Simulation summary

r²SCAN gives an O atom (bonded to 3 In; 2.61 Å from the defect) at interstitial H (charge +1; as a hydroxyl; nearest metals In at 2.6 Å, In at 2.7 Å, In at 2.7 Å, In at 2.8 Å and In at 2.8 Å) in In-Zn-O in the amorphous phase (In:Zn at. ratio 5:1) (remark: not checked against measurements; a learned potential made the glass; without the cell's charged background, about 0.2 eV higher per unit of positive charge; with the core hole its sign may differ) an initial-state O 1s binding-energy shift (relative to its element's mean in the defect-free film) of -0.26 eV and an initial-state O 1s binding-energy shift (relative to the same atom without the defect) of 0.05 eV.
r²SCAN predicts that an O atom (neighbours Zn at 1.93 Å (which has 4 O), In at 2.13 Å (6 O), In at 2.20 Å (5 O); 2.59 Å from the defect) at interstitial H (charge -1; as H on metal; nearest metals In at 1.9 Å, In at 2.1 Å, Zn at 2.7 Å, Zn at 2.9 Å and In at 3.1 Å) in a-InGaZnO (In:Ga:Zn = 5:1:6) (remark: not checked against measurements; a learned potential made the glass; usually not the lowest form at this charge; without the cell's charged background, about 0.2 eV higher per unit of positive charge; with the core hole its sign may differ) has an initial-state O 1s binding-energy shift (relative to its element's mean in the defect-free film) of -0.75 eV and an initial-state O 1s binding-energy shift (relative to the same atom without the defect) of -0.52 eV.
r²SCAN predicts that an O atom (bonded to 4 Zn; 3.79 Å from the defect) at an O vacancy (charge 0; the missing O was bonded to 1 In and 3 Zn; nearest metals Zn at 1.6 Å, In at 1.6 Å, Zn at 2.2 Å, Zn at 2.8 Å and In at 3.3 Å) in In-Zn-O in the amorphous phase (In:Zn at. ratio 1:2) (remark: not checked against measurements; a learned potential made the glass; it may ionize in a larger cell; with the core hole its sign may differ) has an initial-state O 1s binding-energy shift (relative to its element's mean in the defect-free film) of -0.25 eV and an initial-state O 1s binding-energy shift (relative to the same atom without the defect) of 0.00 eV.
r²SCAN predicts that an O atom (bonded to 3 In; 2.60 Å from the defect) at interstitial H (charge +1; as a hydroxyl; nearest metals In at 2.7 Å, In at 2.7 Å, In at 2.7 Å, In at 3.2 Å and In at 3.2 Å) in amorphous In-Ga-Zn oxide (In:Ga:Zn = 10:1:1) (remark: not checked against measurements; a learned potential made the glass; the structure isn't a minimum in HSE06; without the cell's charged background, about 0.2 eV higher per unit of positive charge; with the core hole its sign may differ) has an initial-state O 1s binding-energy shift (relative to its element's mean in the defect-free film) of -0.36 eV and an initial-state O 1s binding-energy shift (relative to the same atom without the defect) of 0.09 eV.
r²SCAN gives an O atom (bonded to 1 Ga and 3 Zn; 3.35 Å from the defect) at interstitial H (charge -1; as a hydroxyl; nearest metals Zn at 2.4 Å, Zn at 2.4 Å, Zn at 2.4 Å, Zn at 2.7 Å and Ga at 2.9 Å) in amorphous Ga-Zn oxide (Ga:Zn = 1:2) (remark: not checked against measurements; a learned potential made the glass; it may ionize in a larger cell; metals trap two of the electrons, and in HSE06 such forms are almost never as stable as charge +1; includes a lasting rearrangement of the glass; without the cell's charged background, about 0.2 eV higher per unit of positive charge; with the core hole its sign may differ) an initial-state O 1s binding-energy shift (relative to its element's mean in the defect-free film) of -0.32 eV and an initial-state O 1s binding-energy shift (relative to the same atom without the defect) of 0.02 eV.
r²SCAN gives an O atom (bonded to 2 In, 1 Ga and 1 Zn; 3.99 Å from the defect) at interstitial H (charge -1; as H on metal; nearest metals In at 1.8 Å, In at 2.0 Å, Ga at 3.2 Å, Zn at 3.3 Å and Ga at 3.5 Å) in a-InGaZnO (In:Ga:Zn = 3:1:1) (remark: not checked against measurements; a learned potential made the glass; usually not the lowest form at this charge; without the cell's charged background, about 0.2 eV higher per unit of positive charge; with the core hole its sign may differ) an initial-state O 1s binding-energy shift (relative to its element's mean in the defect-free film) of -0.35 eV and an initial-state O 1s binding-energy shift (relative to the same atom without the defect) of -0.02 eV.
r²SCAN predicts that an O atom (bonded to 2 In and 1 Ga; to 2 In and 2 Ga without the defect; 2.33 Å from the defect) at an O vacancy (charge +2; the missing O was bonded to 1 In, 2 Ga and 1 Zn; nearest metals Ga at 1.9 Å, Zn at 2.2 Å, In at 2.3 Å, Ga at 2.4 Å and Ga at 3.5 Å) in amorphous In-Ga-Zn oxide (In:Ga:Zn = 1:4:1) (remark: not checked against measurements; a learned potential made the glass; includes a lasting rearrangement of the glass; without the cell's charged background, about 0.2 eV higher per unit of positive charge; with the core hole its sign may differ) has an initial-state O 1s binding-energy shift (relative to its element's mean in the defect-free film) of 0.26 eV and an initial-state O 1s binding-energy shift (relative to the same atom without the defect) of 0.11 eV.
r²SCAN gives an O atom (bonded to 2 Ga and 1 Zn; 3.45 Å from the defect) at interstitial H (charge +1; as a hydroxyl; nearest metals Zn at 2.5 Å, In at 2.7 Å, Zn at 3.0 Å, Zn at 3.1 Å and Ga at 3.4 Å) in low-density amorphous InGaZnO₄ (5.24 g/cm³) (remark: not checked against measurements; a learned potential made the glass; includes a lasting rearrangement of the glass; without the cell's charged background, about 0.2 eV higher per unit of positive charge; with the core hole its sign may differ) an initial-state O 1s binding-energy shift (relative to its element's mean in the defect-free film) of 0.11 eV and an initial-state O 1s binding-energy shift (relative to the same atom without the defect) of 0.12 eV.
r²SCAN gives an O atom (bonded to 1 Ga and 3 Zn; 3.29 Å from the defect) at an O vacancy (charge +2; the missing O was bonded to 1 Ga and 2 Zn; nearest metals Zn at 2.0 Å, Zn at 2.7 Å, Ga at 2.7 Å, Zn at 2.8 Å and Zn at 3.0 Å) in Ga-Zn-O in the amorphous phase (Ga:Zn at. ratio 1:5) (remark: not checked against measurements; a learned potential made the glass; includes a lasting rearrangement of the glass; without the cell's charged background, about 0.2 eV higher per unit of positive charge; with the core hole its sign may differ) an initial-state O 1s binding-energy shift (relative to its element's mean in the defect-free film) of 0.83 eV and an initial-state O 1s binding-energy shift (relative to the same atom without the defect) of 0.34 eV.
r²SCAN gives an O atom (bonded to 1 In, 2 Ga and 1 Zn; 2.42 Å from the defect) at an O vacancy (charge 0; the missing O was bonded to 1 In and 2 Ga; nearest metals Ga at 1.6 Å, Ga at 1.6 Å, In at 2.3 Å, Ga at 3.5 Å and Ga at 3.8 Å) in a-InGaZnO (In:Ga:Zn = 2:3:1) (remark: not checked against measurements; a learned potential made the glass; with the core hole its sign may differ) an initial-state O 1s binding-energy shift (relative to its element's mean in the defect-free film) of 1.39 eV and an initial-state O 1s binding-energy shift (relative to the same atom without the defect) of 0.30 eV.
r²SCAN gives an O atom (bonded to 2 Ga and 2 Zn; 2.73 Å from the defect) at interstitial H (charge +1; as a hydroxyl; nearest metals Ga at 2.2 Å, Zn at 2.4 Å, Zn at 2.6 Å, Ga at 2.9 Å and In at 2.9 Å) in a-InGaZnO (In:Ga:Zn = 2:1:3) (remark: not checked against measurements; a learned potential made the glass; without the cell's charged background, about 0.2 eV higher per unit of positive charge; with the core hole its sign may differ) an initial-state O 1s binding-energy shift (relative to its element's mean in the defect-free film) of -0.53 eV and an initial-state O 1s binding-energy shift (relative to the same atom without the defect) of 0.00 eV.
r²SCAN gives an O atom (bonded to 3 Ga; 3.66 Å from the defect) (the lower in shift of 2 such) at interstitial H (charge -1; as a hydroxyl; nearest metals Ga at 2.4 Å, Ga at 2.4 Å, Ga at 2.5 Å, Ga at 2.7 Å and In at 2.9 Å) in In-Ga-O in the amorphous phase (In:Ga at. ratio 1:2) (remark: not checked against measurements; a learned potential made the glass; metals trap two of the electrons, and in HSE06 such forms are almost never as stable as charge +1; includes a lasting rearrangement of the glass; without the cell's charged background, about 0.2 eV higher per unit of positive charge; with the core hole its sign may differ) an initial-state O 1s binding-energy shift (relative to its element's mean in the defect-free film) of 0.09 eV and an initial-state O 1s binding-energy shift (relative to the same atom without the defect) of -0.04 eV.
r²SCAN predicts that an O atom (bonded to 2 In and 2 Zn; 3.30 Å from the defect) at interstitial H (charge -1; as a hydroxyl; nearest metals Zn at 2.3 Å, In at 2.6 Å, Ga at 2.8 Å, In at 2.9 Å and Zn at 3.0 Å) in a-InGaZnO (In:Ga:Zn = 5:1:3) (remark: not checked against measurements; a learned potential made the glass; it may ionize in a larger cell; metals trap two of the electrons, and in HSE06 such forms are almost never as stable as charge +1; without the cell's charged background, about 0.2 eV higher per unit of positive charge; with the core hole its sign may differ) has an initial-state O 1s binding-energy shift (relative to its element's mean in the defect-free film) of -0.17 eV and an initial-state O 1s binding-energy shift (relative to the same atom without the defect) of 0.11 eV.
r²SCAN predicts that an O atom (bonded to 3 Ga; 3.56 Å from the defect) at interstitial H (charge -1; as a hydroxyl; nearest metals Ga at 2.4 Å, Ga at 2.5 Å, Ga at 2.5 Å, Ga at 2.7 Å and Ga at 2.8 Å) in In-Ga-O in the amorphous phase (In:Ga at. ratio 1:5) (remark: not checked against measurements; a learned potential made the glass; metals trap two of the electrons, and in HSE06 such forms are almost never as stable as charge +1; without the cell's charged background, about 0.2 eV higher per unit of positive charge; with the core hole its sign may differ) has an initial-state O 1s binding-energy shift (relative to its element's mean in the defect-free film) of -0.33 eV and an initial-state O 1s binding-energy shift (relative to the same atom without the defect) of 0.15 eV.
r²SCAN predicts that an O atom (bonded to 1 Ga and 2 Zn; 3.51 Å from the defect) at interstitial H (charge -1; as H on metal; nearest metals Ga at 1.6 Å, Zn at 2.5 Å, Zn at 3.0 Å, Zn at 3.1 Å and Zn at 3.2 Å) in amorphous Ga-Zn oxide (Ga:Zn = 2:1) (remark: not checked against measurements; a learned potential made the glass; usually not the lowest form at this charge; without the cell's charged background, about 0.2 eV higher per unit of positive charge; with the core hole its sign may differ) has an initial-state O 1s binding-energy shift (relative to its element's mean in the defect-free film) of -0.41 eV and an initial-state O 1s binding-energy shift (relative to the same atom without the defect) of -0.15 eV.
r²SCAN predicts that an O atom (bonded to 4 In; to 3 In without the defect; 2.80 Å from the defect) at an O vacancy with one H 2.8 Å away (charge -1; as H on metal; the missing O was bonded to 3 In; the metals nearest to the vacant site are In at 1.4 Å, Zn at 2.0 Å, Zn at 2.4 Å, In at 2.5 Å and Zn at 3.2 Å) in In-Zn-O in the amorphous phase (In:Zn at. ratio 2:1) (remark: not checked against measurements; a learned potential made the glass; the structure isn't a minimum in HSE06; it may ionize in a larger cell; metals trap two of the electrons, and in HSE06 such forms are almost never as stable as charge +1; without the cell's charged background, about 0.2 eV higher per unit of positive charge; with the core hole its sign may differ) has an initial-state O 1s binding-energy shift (relative to its element's mean in the defect-free film) of -0.45 eV and an initial-state O 1s binding-energy shift (relative to the same atom without the defect) of -0.25 eV.